Calculated properties

[harmonic transition-state theory on rev-vdW-DF2] dissociation of adsorbed CH₂CHO into adsorbed CHCHO and H on Mo(321) (remark: this method missed its lab check on barriers): log10 of the forward rate constant in s⁻¹ at 200 °C = 9.0, log10 of the forward rate constant in s⁻¹ at 300 °C = 9.7, log10 of the forward rate constant in s⁻¹ at 400 °C = 10.3, log₁₀(k_−1/s⁻¹), reverse step, per site with θ = 1 for each reacting adsorbate, T = 300 °C = 4.6
[harmonic transition-state theory on r²SCAN+rVV10//rev-vdW-DF2] reaction Ru(Me-amd)2(CO)2* + O* → Ru(Me-amd)(CO)2* + CH3NC(CH3)(O)NCH3* on Ru(0001), Me-amd: N,N'-dimethylacetamidinate (remark: the same calculation in rev-vdW-DF2 missed its lab check on barriers; only an estimate, as no saddle converged): log10 k_fwd (s⁻¹ per site, unit coverages) at 200 °C = 0.6, log10 k_fwd (s⁻¹ per site, unit coverages) at 300 °C = 2.9, log10 k_fwd (s⁻¹ per site, unit coverages) at 400 °C = 4.5, log₁₀(k_−1/s⁻¹), reverse step, per site with θ = 1 for each reacting adsorbate, T = 300 °C = 0.3
[harmonic transition-state theory on r²SCAN+rVV10//rev-vdW-DF2] conversion of adsorbed HCOOH and adsorbed fluorine into adsorbed HCOO and adsorbed HF on Ir(211) (remark: the same calculation in rev-vdW-DF2 missed its lab check on barriers; a lower minimum lies just before the saddle; the saddle is mainly another motion than the bond's breaking): log10 k_fwd (s⁻¹ per site, unit coverages) at 200 °C = 12.4, log10 k_fwd (s⁻¹ per site, unit coverages) at 300 °C = 12.4, log10 k_fwd (s⁻¹ per site, unit coverages) at 400 °C = 12.3
[harmonic transition-state theory on rev-vdW-DF2] CCHCHCC* → CCHCHC* + C* on Rh(211) (remark: this method missed its lab check on barriers): log10 of the forward rate constant in s⁻¹ at 200 °C = -0.2, log10 of the forward rate constant in s⁻¹ at 300 °C = 2.2, log10 of the forward rate constant in s⁻¹ at 400 °C = 3.9, log₁₀(k_−1/s⁻¹), reverse step, per site with θ = 1 for each reacting adsorbate, T = 300 °C = -0.7
[harmonic transition-state theory on rev-vdW-DF2] conversion of adsorbed CH₃OH and adsorbed chlorine into adsorbed CH₃O and adsorbed HCl on Ni(111) (remark: this method missed its lab check on barriers): log10 k_fwd (s⁻¹ per site, unit coverages) at 200 °C = 1.0, log10 k_fwd (s⁻¹ per site, unit coverages) at 300 °C = 3.1, log10 k_fwd (s⁻¹ per site, unit coverages) at 400 °C = 4.7, log₁₀(k_−1/s⁻¹), reverse step, per site with θ = 1 for each reacting adsorbate, T = 300 °C = 10.7
[harmonic transition-state theory on RPBE//rev-vdW-DF2] H atom transfer from adsorbed CHOH to the Al-terminated θ-CuAl₂(001) surface, leaving HCO*: log10 of the forward rate constant in s⁻¹ at 200 °C = 5.6, log10 of the forward rate constant in s⁻¹ at 300 °C = 6.9, log10 of the forward rate constant in s⁻¹ at 400 °C = 7.8, log₁₀(k_−1/s⁻¹), reverse step, per site with θ = 1 for each reacting adsorbate, T = 300 °C = 1.5
[harmonic transition-state theory on r²SCAN+rVV10//rev-vdW-DF2] the reaction SiHF* → SiH* + F* on Si-terminated NiSi2(111) (remark: the same calculation in rev-vdW-DF2 missed its lab check on barriers): log10 of the forward rate constant in s⁻¹ at 200 °C = 6.3, log10 of the forward rate constant in s⁻¹ at 300 °C = 7.4, log10 of the forward rate constant in s⁻¹ at 400 °C = 8.1, log₁₀(k_−1/s⁻¹), reverse step, per site with θ = 1 for each reacting adsorbate, T = 300 °C = 4.1
[harmonic transition-state theory on r²SCAN+rVV10//rev-vdW-DF2] the reaction SiCl3N(CH3)2* → SiCl2N(CH3)2* + Cl* on Si-terminated ZrSi2(021) (axes c < a < b) (remark: the same calculation in rev-vdW-DF2 missed its lab check on barriers): log10 of the forward rate constant in s⁻¹ at 200 °C = 7.1, log10 of the forward rate constant in s⁻¹ at 300 °C = 8.0, log10 of the forward rate constant in s⁻¹ at 400 °C = 8.7, log₁₀(k_−1/s⁻¹), reverse step, per site with θ = 1 for each reacting adsorbate, T = 300 °C = -5.3, log10 of the reaction probability per gas-surface collision at 300 °C = -3.9
[harmonic transition-state theory on RPBE//rev-vdW-DF2] TiBr₄(ad) + H(ad) → TiBr₃(ad) + HBr(ad) on TiSi₂(021) (C49 phase, Si termination, a < c < b) (remark: probably too high; only an estimate, as no saddle converged): log10 k_fwd (s⁻¹ per site, unit coverages) at 200 °C = 3.7, log10 k_fwd (s⁻¹ per site, unit coverages) at 300 °C = 5.4, log10 k_fwd (s⁻¹ per site, unit coverages) at 400 °C = 6.6
[harmonic transition-state theory on rev-vdW-DF2] *MoO₂Cl₂ + *SiCl₃ → *MoO₂Cl + *SiCl₄ on Si-terminated Mo₃Si(110) (remark: this method missed its lab check on barriers): log10 k_fwd (s⁻¹ per site, unit coverages) at 200 °C = -2.6, log10 k_fwd (s⁻¹ per site, unit coverages) at 300 °C = 0.1, log10 k_fwd (s⁻¹ per site, unit coverages) at 400 °C = 2.0, log₁₀(k_−1/s⁻¹), reverse step, per site with θ = 1 for each reacting adsorbate, T = 300 °C = 8.7
[harmonic transition-state theory on optB88-vdW//rev-vdW-DF2] CH₂CHCHNC* → CH₂CHCH* + CN* on Ni-terminated δ-Ni₂Si(100) (b < a < c) (remark: the same calculation in rev-vdW-DF2 missed its lab check on barriers): log10 of the forward rate constant in s⁻¹ at 200 °C = 1.6, log10 of the forward rate constant in s⁻¹ at 300 °C = 3.6, log10 of the forward rate constant in s⁻¹ at 400 °C = 5.0, log₁₀(k_−1/s⁻¹), reverse step, per site with θ = 1 for each reacting adsorbate, T = 300 °C = 2.7
[harmonic transition-state theory on RPBE//rev-vdW-DF2] scission of surface-bound P2 to 2 surface-bound P atoms on the Al/Sc termination of Al₃Sc(111): log10 of the forward rate constant in s⁻¹ at 200 °C = 7.8, log10 of the forward rate constant in s⁻¹ at 300 °C = 8.6, log10 of the forward rate constant in s⁻¹ at 400 °C = 9.2, log₁₀(k_−1/s⁻¹), reverse step, per site with θ = 1 for each reacting adsorbate, T = 300 °C = 3.9
[harmonic transition-state theory on RPBE//rev-vdW-DF2] bond cleavage in MoO₂Br₂* yielding MoO₂Br* and Br* on the Mo/N-terminated (001) facet of β-phase Mo₂N (remark: it probably has a faster way to split): log10 of the forward rate constant in s⁻¹ at 200 °C = 10.6, log10 of the forward rate constant in s⁻¹ at 300 °C = 11.0, log10 of the forward rate constant in s⁻¹ at 400 °C = 11.2, log₁₀(k_−1/s⁻¹), reverse step, per site with θ = 1 for each reacting adsorbate, T = 300 °C = 11.3, log10 of the reaction probability per gas-surface collision at 300 °C = 0.0
[harmonic transition-state theory on optB88-vdW//rev-vdW-DF2] the reaction Al(CH3CH(CH2)CH3)2Cl* → Al(CH3CH(CH2)CH3)Cl* + CH3CH(CH2)CH3* on Al-terminated Al3Ti(110) (remark: the same calculation in rev-vdW-DF2 missed its lab check on barriers; the saddle has no imaginary mode on a rigid slab): log10 of the forward rate constant in s⁻¹ at 200 °C = 10.6, log10 of the forward rate constant in s⁻¹ at 300 °C = 10.9, log10 of the forward rate constant in s⁻¹ at 400 °C = 11.1, log₁₀(k_−1/s⁻¹), reverse step, per site with θ = 1 for each reacting adsorbate, T = 300 °C = 8.4, log10 of the reaction probability per gas-surface collision at 300 °C = 0.0
[harmonic transition-state theory on RPBE//rev-vdW-DF2] C₂H₅(ads) → CH₃CH(ads) + H(ads) on hexagonal MoSi₂(101̄1) (Si termination): log10 of the forward rate constant in s⁻¹ at 200 °C = 2.8, log10 of the forward rate constant in s⁻¹ at 300 °C = 4.4, log10 of the forward rate constant in s⁻¹ at 400 °C = 5.6, log₁₀(k_−1/s⁻¹), reverse step, per site with θ = 1 for each reacting adsorbate, T = 300 °C = 4.5
[harmonic transition-state theory on r²SCAN+rVV10//rev-vdW-DF2] bond cleavage in TaNCl₂* yielding TaNCl* + Cl* on ε-TaN(101̄1) terminated by N atoms (remark: the same calculation in rev-vdW-DF2 missed its lab check on barriers; no saddle, as the path falls straight to the products): log10 of the forward rate constant in s⁻¹ at 200 °C = 8.2, log10 of the forward rate constant in s⁻¹ at 300 °C = 9.0, log10 of the forward rate constant in s⁻¹ at 400 °C = 9.5, log₁₀(k_−1/s⁻¹), reverse step, per site with θ = 1 for each reacting adsorbate, T = 300 °C = 7.9
[harmonic transition-state theory on rev-vdW-DF2] CH₃C(CH)NH₂(a) → CH₃C(CH)NH(a) + H(a) on NiAl(110)-Al/Ni (remark: this method missed its lab check on barriers): log10 of the forward rate constant in s⁻¹ at 200 °C = 9.3, log10 of the forward rate constant in s⁻¹ at 300 °C = 10.1, log10 of the forward rate constant in s⁻¹ at 400 °C = 10.6, log₁₀(k_−1/s⁻¹), reverse step, per site with θ = 1 for each reacting adsorbate, T = 300 °C = 5.0
[harmonic transition-state theory on rev-vdW-DF2] dissociation of adsorbed CH₃NC(CH₃)(O)NCH₃ into adsorbed CH₃NC(CH₃)(O)NCH₂ and H on Co(0001) (remark: this method missed its lab check on barriers): log10 of the forward rate constant in s⁻¹ at 200 °C = 8.7, log10 of the forward rate constant in s⁻¹ at 300 °C = 9.5, log10 of the forward rate constant in s⁻¹ at 400 °C = 10.1, log₁₀(k_−1/s⁻¹), reverse step, per site with θ = 1 for each reacting adsorbate, T = 300 °C = 7.0
[harmonic transition-state theory on r²SCAN+rVV10//rev-vdW-DF2] reaction Co(CH₃C(O)CHC(CH₂)O)* → Co* + CH₃C(O)CHC(CH₂)O* on Al/Co-terminated CoAl(110) (remark: the same calculation in rev-vdW-DF2 missed its lab check on barriers; the energy of spin polarization is rev-vdW-DF2's; the saddle has no imaginary mode on a rigid slab; the program warned about an electronic state; may be too high, as its change with spin is borrowed; the slab's lower magnetic state isn't used): log10 of the forward rate constant in s⁻¹ at 200 °C = 6.6, log10 of the forward rate constant in s⁻¹ at 300 °C = 7.5, log10 of the forward rate constant in s⁻¹ at 400 °C = 8.2
[harmonic transition-state theory on rev-vdW-DF2] the reaction SiH2Cl* → SiHCl* + H* on Ni/Si-terminated NiSi(010) (axes b < a < c) (remark: this method missed its lab check on barriers; the barrier may be too low, as DFT didn't follow the whole path): log10 of the forward rate constant in s⁻¹ at 200 °C = 10.9, log10 of the forward rate constant in s⁻¹ at 300 °C = 11.3, log10 of the forward rate constant in s⁻¹ at 400 °C = 11.6, log₁₀(k_−1/s⁻¹), reverse step, per site with θ = 1 for each reacting adsorbate, T = 300 °C = 5.6